First-principles data

* β-Si₃N₄(0001) (NH₂: 6.0 nm⁻², NH: 6.0 nm⁻²), band of the antisymmetric Si-C stretch of CH3 bonded to Si (mixed with the rock of CH3 bonded to Si; skeletal bend at Si bonded to two C and two N; the higher in wavenumber of 2 such; one mode per cell) at the reacting site after the step N-H* + SiMe3(NMe2) → N-SiMe2(NMe2)* + CH4, slab model with a cell area of 1.5 nm²: GGA-PBEsol (remark: the product may have lower forms) mean length of the stretching bonds 1.875 Å